When atomic O adsorbed on clean Ru(0001) (0.99 adsorbates per nm²) is calculated with RPBE, the shortest interfacial O-Ru bond, adsorbate O to substrate Ru is 2.01 Å.
When an H atom (neighbours Ga at 1.62 Å (which has 2 O), Zn at 1.75 Å (4 O); nearest O at 2.21 and 2.47 Å) at an O vacancy holding one H (charge -1; as H on metal; the missing O was bonded to 1 In, 1 Ga and 1 Zn; nearest metals In at 1.5 Å, Ga at 1.6 Å, Ga at 2.6 Å, Ga at 3.5 Å and Ga at 3.6 Å) in amorphous InGaZnO4 is calculated with HSE06 on r2SCAN geometries (remark: such values missed their lab check, which had only other elements; a learned potential made the glass; the structure isn't a minimum in HSE06; metals trap two of the electrons, and in HSE06 such forms are almost never as stable as charge +1), the ²H quadrupole coupling constant C_Q is 0.080 MHz and the η (EFG) is 0.35.
We ran B2GP-PLYP-D3(BJ)//ωB97X-D3(BJ) on the gas-phase dissociative ionization e⁻ + SeHEt → SeH⁺ + C2H5 + 2 e⁻ (remark: not checked against measurements) and found that its thermochemical threshold E$_{th}$(0 K) is 12.27 eV.
When one impact of a neutral 25 eV Ar atom on Si(100)-2×1 fully covered by Br-Si-Si-Br dimers (incident along the normal, aimed at a point 0.1 Å from the highest atom, which is Br, on a line that passes 0.10 Å from Br 2.1 Å above the top and 0.70 Å from Si at the top, slab at 0 K, depths below the host's highest atom, negative above it) is calculated with r2SCAN molecular dynamics (remark: one trajectory, not a mean), the E$_{k}$(slab) after 1.2 fs is 0.00 eV, the E$_{k}$(slab) after 7.1 fs is 0.00 eV, the E$_{k}$(slab) after 13 fs is 0.00 eV, the E$_{k}$(slab) after 19.2 fs is 0.16 eV, the E$_{k}$(slab) after 26.8 fs is 5.68 eV and the E$_{k}$(slab) after 33.9 fs is 15.94 eV.
When the gas-phase reaction Zn(OiPr)2 + H2S → Zn(OiPr)(SH) + iPrOH is calculated with CCSD(T)//PBE0-D3(BJ) (remark: not checked against measurements), the enthalpy change of the reaction at 298 K is -46.8 kJ mol⁻¹.
When the P21/c monoclinic phase of ZrO$_{2}$ with Sr dopants at 6.25% of cation sites and charge-neutralizing O vacancies at 3.12% of sites (unstressed, disorder represented by a single Zr$_{30}$Sr$_{2}$O$_{62}$ quasirandom cell) is calculated with r2SCAN+rVV10 (remark: not checked against measurements), the Hill-averaged bulk modulus is 178 GPa and the shear modulus (Voigt–Reuss–Hill average) is 70 GPa.
When the Cu vacancy at the intrinsic stacking fault on (111) in cubic copper [Fm-3m] is calculated with r2SCAN (remark: not checked against measurements), the segregation energy at the site closest to the fault plane (negative = bound) is -0.010 eV.
We ran r2SCAN+rVV10 on imidazole adsorbed on β-Si3N4(0001) with 6.0 F and 6.0 NH per nm² (coverage 0.67 per nm², intact) and found that its q$_{ads}$ (Bader, net) is 0.05 e and its vacuum level shift upon adsorption is -0.65 eV.
When the gas-phase oxidative addition Rh(MeCp) + Si2H6 → Rh(MeCp)(SiH3)2 is calculated with ωB97M-V//ωB97X-D3(BJ) (remark: this method missed its lab check on transition metals' reaction enthalpies), the ΔH of reaction at 298 K is -215.6 kJ mol⁻¹, the Gibbs free energy change for the reaction at 100 °C and 1 bar is -148.4 kJ mol⁻¹, the Gibbs free energy change for the reaction at 200 °C and 1 bar is -129.9 kJ mol⁻¹, the Gibbs free energy change for the reaction at 300 °C and 1 bar is -111.4 kJ mol⁻¹ and the Gibbs free energy change for the reaction at 400 °C and 1 bar is -93.0 kJ mol⁻¹.
We ran PBE0-D3(BJ)//ωB97X-D3(BJ) on gaseous Si(CF3)⁻ (triplet, anion of: (trifluoromethyl)silicon) (remark: the singlet is spin-contaminated, so the true gap is probably about twice this) and found that its singlet–triplet electronic energy gap (E$_{S}$ − E$_{T}$) is 0.23 eV.
We ran harmonic transition-state theory on rev-vdW-DF2 on the reaction SiCl3* → SiCl2* + Cl* on Mo(110) (remark: this method missed its lab check on barriers; the saddle is mainly another motion than the bond's breaking) and found that its log10 k$_{fwd}$ (s⁻¹) at 200 °C is 12.1, its log10 k$_{fwd}$ (s⁻¹) at 300 °C is 12.1, its log10 k$_{fwd}$ (s⁻¹) at 400 °C is 12.2 and its log₁₀(k_−1/s⁻¹), reverse step, per site with θ = 1 for each reacting adsorbate, T = 300 °C is 4.0.
We ran harmonic transition-state theory on optB88-vdW//rev-vdW-DF2 on the elementary step *HF → *F + *H on the Si-terminated (10-12) surface of TaSi$_{2}$ (remark: the same calculation in rev-vdW-DF2 missed its lab check on barriers) and found that its log10 k$_{fwd}$ (s⁻¹) at 200 °C is 10.9, its log10 k$_{fwd}$ (s⁻¹) at 300 °C is 10.9, its log10 k$_{fwd}$ (s⁻¹) at 400 °C is 11.0, its log₁₀(k_−1/s⁻¹), reverse step, per site with θ = 1 for each reacting adsorbate, T = 300 °C is 0.1 and its log10 of the fraction of gas-phase collisions with the surface that lead to reaction at 300 °C is -0.9.
When COOH on Si-terminated Mo$_{5}$Si$_{3}$(110) is calculated with optB88-vdW//rev-vdW-DF2 (remark: the same calculation in rev-vdW-DF2 missed its lab check), the formation energy w.r.t. H$_{2}$O(g) + CH$_{4}$(g) + H$_{2}$(g) is 1.02 eV.
We ran ωB97X-D3(BJ) on gaseous SeF5 (name: selenium pentafluoride) and found that its Se partial atomic charge (Hirshfeld) is 0.71 e, its minimum Hirshfeld charge on a single F atom is -0.15 e, its most positive F net atomic charge by Hirshfeld partitioning is -0.10 e, its unpaired spin population on selenium from Hirshfeld analysis is 0.40, its minimum F atomic spin population (Hirshfeld) is -0.01 and its max. Hirshfeld spin on any one F atom is 0.15.
We ran PBEsol on r2SCAN geometries on Al on Cd's site at the intrinsic stacking fault on (111) in cubic cadmium telluride [F-43m] (defect charge of +1) (remark: not checked against measurements) and found that its dopant segregation energy at the site closest to the fault plane, taken from the side of the polar fault with the lower dopant energy, negative values meaning segregation is favored is 0.008 eV and its minimum segregation energy over sites near the planar fault, for the side of the polar fault on which the defect has the lower energy, negative if bound to the fault is -0.001 eV.
When a pair made of a phosphorus-for-silicon substitution and an oxygen-site vacancy (PSi–VO) in alpha-quartz silica [P3$_{2}$21] (spin state with total moment 0 μB for defect charge +3 and 1 μB for defect charge +2, metastable form of the defect at charge +2) is calculated with r2SCAN (remark: it has rearranged away from the named sites; the pair isn't bound at some charges; an unsure charge correction; other motions may carry the capture; the carrier changes its orbital on the way; such barriers missed their lab check, and real ones can be far lower), the Marcus activation energy for electron capture by the defect in charge state +3 is 0.61 eV.
We ran r2SCAN+rVV10 on monoclinic (P21/c) HfO2 with Ca on 6.25% of the cation sites and compensating vacancies on 3.12% of the O sites (stress-free, one quasi-random Hf30Ca2O62 cell) (remark: not checked against measurements) and found that its average high-frequency dielectric constant ε$_{∞}$ is 4.45.
We ran DLPNO-CCSD(T)/CBS//B3LYP-D4 plus ωB97M-V/SMD solvation on the aqueous cleavage of the Si-H bond of SiH(GeH3)F-H (a cluster model of SiGe) by HF2⁻ (3 further explicit waters, etchant at 1 mol/L, associative path) (remark: this method missed its lab check) and found that its ΔG‡(25 °C, largest rise from reactants or any earlier minimum) is 65.8 kJ mol⁻¹ and its log10(k$_{Eyring}$/s⁻¹) per bond at 25 °C with 1 mol/L etchant is 1.3.
We ran scalar-relativistic MP2 on the carbon–titanium neutral-atom pair in isolation (CM-frame energies, classical scattering off the repulsive wall of the lowest electronic state found) (remark: not checked against measurements) and found that its momentum-transfer cross section at 100 eV is 1.89 Å², its momentum-transfer cross section at 300 eV is 1.10 Å², its momentum-transfer cross section at 1000 eV is 0.474 Å² and its momentum-transfer cross section at 3000 eV is 0.188 Å².
We ran HSE06 on r2SCAN+rVV10 geometries on TiO$_{2}$ (anatase, 16 f.u.) with 2 of the Ti sites occupied by Al and 1 of the O sites vacant (1 SQS cell, stress = 0) (remark: the same calculation in r2SCAN+rVV10 missed its lab check; these methods wrongly put other TiO2 phases below rutile) and found that its relative phase energy E − E(rutile) is -44.5 meV per formula unit.
We ran r2SCAN with HSE06 band edges on a titanium interstitial defect (Ti$_\text{i}$) in orthorhombic ordered Hf$_{0.5}$Zr$_{0.5}$O$_{2}$ [Cmmm] (remark: a lower state may be missing; an unsure finite-size correction; such peaks were too low in GaN) and found that its luminescence band maximum for radiative capture of a hole by the defect with charge +3 is 1.87 eV.
We ran scalar-relativistic ωB97M-V on the silver–mercury neutral-atom pair in isolation (CM-frame energies, classical scattering off the repulsive wall of the lowest electronic state found) (remark: not checked against measurements) and found that its momentum-transfer cross section at 100 eV is 5.79 Å², its momentum-transfer cross section at 300 eV is 3.75 Å², its momentum-transfer cross section at 1000 eV is 2.15 Å² and its momentum-transfer cross section at 3000 eV is 1.21 Å².
We ran r2SCAN-D4//ωB97X-D3(BJ) on the gas-phase ligand-exchange reaction MoO$_{2}$Br$_{2}$ + SiH$_{2}$Cl$_{2}$ → MoH(O)$_{2}$Br + SiHBrCl$_{2}$ (remark: not checked against measurements) and found that its ΔH‡(298 K) relative to separated reactants on the singlet surface is 100.6 kJ mol⁻¹.
When the tellurium–iridium neutral-atom pair in isolation (for the lowest-energy unrestricted determinant found) is calculated with scalar-relativistic r2SCAN, the net number of unpaired spins at a separation of 1.6 Å is 1, the net number of unpaired spins at a separation of 1.8 Å is 1, the net number of unpaired spins at a separation of 2 Å is 3 and the net number of unpaired spins at a separation of 2.2 Å is 3.
We ran ωB97M-V//r2SCAN+rVV10 on the reaction AlBr2* + F* + HBr(g) → AlBr3* + HF(g) at the added Al atom (originally bonded to 5 F) on α-AlF$_{3}$(01-12) decorated with a single added AlF$_{3}$ unit (1.92 nm² surface cell) (remark: not checked against measurements; a state may be metastable) and found that its reaction energy of the ligand's uptake is 0.48 eV.
When a free-standing (112) slab of tetragonal (P42/nmc) ZrO$_{2}$ with 8 cation layers (indexed with a = 3.6 Å, b = 3.6 Å, c = 5.2 Å, O adatoms in a peroxo configuration, 3 per 37 Å² cell on each face) is calculated with one-shot HSE06 on r2SCAN+rVV10 orbitals and geometries (remark: not checked against measurements; the k-mesh can miss a band edge), the E$_{vac}$ − E$_{VBM}$ averaged over both surfaces is 8.11 eV, the electron affinity averaged over both surfaces is 3.66 eV and the theoretical band gap (counting any surface states) is 4.46 eV.
We ran ωB97X-V on the first-order saddle point along the gas-phase silylation pathway from MoOF$_{4}$ + SiH$_{4}$ to MoO(SiH$_{3}$)F$_{3}$ + HF (singlet PES) and found that its length of the forming H–F bond is 1.26 Å and its MBO(H···F) for the bond being formed is 0.34.
We ran rev-vdW-DF2//r2SCAN+rVV10 on the reaction O-H* + Mo(NMe2)4 → O-Mo(NMe2)3* + HNMe2 (Mo(NMe2)4 = tetrakis(dimethylamido)molybdenum) at a full inhibitor layer of (dimethylamino)trimethylsilane (bound by SiMe3(NMe2) + H* → SiC3H9* + C2H7N; 2.7 per nm²), less one molecule per cell, on amorphous Al$_{2}$O$_{3}$ with 7.2 OH per 100 Å² of surface (1.11 nm² supercell) (remark: not checked against measurements; one patch of a glass that a learned potential made; the slab has a lower form) and found that its adsorbed-product state energy with respect to the isolated reactants is -0.41 eV and its ΔE$_{rxn}$ (separated reactants → separated products) is -0.33 eV.
We ran r2SCAN on r2SCAN+rVV10 geometries on the reaction Si-N + H2O → Si-OH + H-N of one molecule with one Si-N bond in amorphous SiOCN with 11% H (modelled as Si40O40N18C10H14) (mean over 3 typical bonds) (remark: barely checked against measurements; the glass is a bond-switching model; probably about 0.2 eV too low, to judge by coupled cluster on molecules; at some sites the attacked bond doesn't fully break; at some sites a higher saddle may lie on the way) and found that its energy barrier relative to the most stable pre-reaction complex at the bond is 1.96 eV.
We ran r2SCAN + T-matrix and Boltzmann transport on a nitrogen interstitial defect (N$_\text{i}$) in zincblende gallium arsenide [F-43m] (1×10²⁰ cm⁻³ of defects in the -1 charge state, neglecting phonon-carrier scattering) (remark: this method missed its lab check on dopants that give free carriers; the defect's scattering is probably a little low; rough, as an atom is too loosely held to be harmonic) and found that its decrease in the lattice contribution to the thermal conductivity at 300 K is 58 % and its excess thermal resistivity at 300 K is 32 m K/kW.
We ran ωB97M-V//ωB97X-D3(BJ) on the polar dissociation of an isolated WH$_{5}$ molecule to WH$_{4}$⁺ and H⁻ by electron impact (remark: not checked against measurements) and found that its thermochemical threshold E$_{th}$(0 K) is 10.42 eV.
We ran r2SCAN on wurtzite AlN alloyed with Sc at 27.1% of the cation sites ((0001) film, biaxial strain ε = +1%, one Al$_{35}$Sc$_{13}$N$_{48}$ quasirandom cell, no domain walls) (remark: not checked against measurements) and found that its out-of-plane d$_{33}$,f of a substrate-clamped film is 11.39 pm/V.